crystal	symmetry	theory	remark	result	experiment
Li15Pd4	No. 220	r²SCAN	-	average volume per atom 15.7 A^3/atom	-
Li4ZnMnO6	No. 5	r²SCAN+U	-	shortest Mn–O bond length 1.89 Å; shortest Zn–O bond length 1.98 Å; shortest Li–O bond length 2.01 Å	-
Co2FeGe	No. 123	r²SCAN	-	Im ε_inter at ħω = 0.5 eV 44; Im ε_inter at ħω = 0.75 eV 32; Im ε_inter at ħω = 1 eV 18; Im ε_inter at ħω = 1.25 eV 16; Im ε_inter at ħω = 1.5 eV 18; Im ε_inter at ħω = 2 eV 30	-
Sc5NiPd4	No. 123	r²SCAN	metallic, and in good metals electrons carry most of the heat	Pugh's ductility index (B/G) 2.82; longitudinal elastic wave velocity (v_l) 5.12 km/s; shear-wave speed c_s 2.51 km/s; Debye sound velocity v_D 2.82 km/s; Debye temperature 324 K; theoretical minimum κ_L 0.84 W m-1 K-1	-
ScMgB	P-3m1	r²SCAN	-	Im ε_inter at ħω = 0.5 eV 41; Im ε_inter at ħω = 0.75 eV 62; Im ε_inter at ħω = 1 eV 47; Im ε_inter at ħω = 1.25 eV 37; Im ε_inter at ħω = 1.5 eV 27; Im ε_inter at ħω = 2 eV 19	-
BaGaAsO	P63mc	r²SCAN	-	K_0 59 GPa	-
AgVWO6	No. 163	r²SCAN	-	average Bader volume per Ag atom 16.8 Å^3; average Bader volume per V atom 6.2 Å^3; average Bader volume per W atom 8.7 Å^3; average Bader volume per O atom 12.9 Å^3	-
CaY4Rh5	No. 123	r²SCAN	-	plasma frequency ω_p 4.62 eV; rms Fermi velocity ⟨v_F²⟩^(1/2) 6.68 ×10⁵ m/s; λ × ρ_0 16.8 ×10⁻¹⁶ Ω m²; lowest plasma frequency ω_p 4.31 eV; largest intraband plasma frequency 5.19 eV; ρ_0λ along the best axis 15.2 ×10⁻¹⁶ Ω m²	-
SrRh4Bi12	No. 204	r²SCAN+rVV10	-	calculated bandgap energy 0.00 eV	-
LaMg4Cu	Pmma	r²SCAN	-	average partial charge on lanthanum by Bader partitioning 1.01 e; average partial charge on magnesium by Bader partitioning 0.68 e; average partial charge on copper by Bader partitioning -3.73 e	-
MnGa2S4	C2/c	r²SCAN	-	modulus of elasticity in shear 27.4 GPa; Young's modulus E 68.5 GPa; Poisson ratio 0.25; theoretical density 3.65 g/cc; B 43.3 GPa; universal anisotropy factor A_U 0.82	density = 3.6 g/cm³ (α, X-ray density)
Ca2Rh	No. 139	r²SCAN+rVV10	-	density of electronic states at ε_F 0.49 per eV per atom	-
SrIn3Bi2	No. 12	r²SCAN+rVV10	-	shortest In–Bi bond length 2.99 Å; nearest-neighbour spacing d(In–In) 3.15 Å; shortest Sr–Bi bond length 3.44 Å	-
Hf2Nb3Ge4	Pnma	r²SCAN	-	modulus of elasticity in shear 94.2 GPa; Young's modulus E 238 GPa; Poisson ratio 0.27; theoretical density 9.87 g/cc; B 169 GPa; universal anisotropy factor A_U 0.04	-
RbCu4S3	No. 123	r²SCAN	-	reflectance at 450 nm 17 %; reflectance at 550 nm 22 %; reflectance at 633 nm 15 %; reflectance at 650 nm 13 %	-
La2MgGaSe5	No. 36	HSE06	-	calculated bandgap energy 0.00 eV	-
Pd7Au	No. 225	r²SCAN	-	L* value 86; colour parameter a* 1; colour coordinate b* 3; chroma in the CIE L*a*b* colour space 3	-
Ti2Pt2InAl	No. 187	r²SCAN	-	formation energy -0.79 eV atom⁻¹	-
MnSb2O6	No. 12	r²SCAN+U	-	DOS at E_F with SOC 0.12 per eV per atom	-
PbZrSiO5	No. 15	r²SCAN shifted to the HSE06 gap	-	energy at which direct absorption first reaches 1 per micrometre 5.01 eV; calculated absorption onset relative to the band gap 0.34 eV; energy at which direct absorption first reaches 10 per micrometre 5.36 eV; direct absorption coefficient at 589 nm 0.00 per μm; ideal solar conversion efficiency of a 0.5 micron thick PV cell without phonon-assisted absorption 0.0 %	-
YRhBN	P4/nmm	r²SCAN	-	average Bader volume per Y atom 13.5 Å^3; average Bader volume per Rh atom 16.0 Å^3; average Bader volume per B atom 5.5 Å^3; average Bader volume per N atom 15.7 Å^3	-
Ni2Pd2GeSi	No. 99	r²SCAN	-	modulus of elasticity in shear 67.5 GPa; Young's modulus E 181 GPa; Poisson ratio 0.34; theoretical density 9.15 g/cc; B 186 GPa; universal anisotropy factor A_U 0.62	-
MgInMoF6	No. 163	r²SCAN+U	-	site-averaged Mo spin moment (incl. induced contributions) 3 Bohr magnetons	-
SrLaReN4	No. 11	r²SCAN shifted to the HSE06 gap	-	refractive index at 589 nm nearly normal to the ab plane 2.44; index of refraction for b-polarized light (589 nm) 2.45; refractive index at 589 nm in a direction 3° from the a axis 2.58	-
Ag3CrCl2F6	No. 12	r²SCAN+U	-	average volume per atom 15.8 A^3/atom	-
TiPd4Zn5	No. 123	r²SCAN	-	density of electronic states at ε_F 0.39 per eV per atom	-
Ba4PI2Br	P2/m	r²SCAN+rVV10	-	shortest Ba–P bond length 3.13 Å; shortest Ba–Br bond length 3.31 Å; shortest Ba–I bond length 3.47 Å	-
Y4GaSiN	No. 63	r²SCAN	-	plasma frequency ω_p 1.33 eV; rms Fermi velocity ⟨v_F²⟩^(1/2) 3.76 ×10⁵ m/s; λ × ρ_0 114 ×10⁻¹⁶ Ω m²; lowest plasma frequency ω_p 1.10 eV; largest intraband plasma frequency 1.70 eV; ρ_0λ along the best axis 80.5 ×10⁻¹⁶ Ω m²	-
Co5Al2GeB2	No. 127	r²SCAN	-	product of resistivity and electron mean free path along the least favourable axis 36.5 ×10⁻¹⁶ Ω m²; transport spin polarisation 21 %	-
NiGa2Al6	P-62m	r²SCAN	-	Ni 3d electron count per atom (filled states) 8.9; occupied Ni 3d band centre relative to E_F -2.86 eV; Ga 4s electron count per atom (filled states) 1.0; occupied Ga 4s band centre relative to E_F -6.59 eV; Ga 4p electron count per atom (filled states) 2.4; occupied Ga 4p band centre relative to E_F -3.64 eV	-
Y2Ni3IrGe4	No. 115	r²SCAN	-	DOS at E_F with SOC 0.44 per eV per atom	-
Rh3PdPt4	No. 139	r²SCAN	-	volume scaling exponent of the magnetic moment 5.69; B 239 GPa	-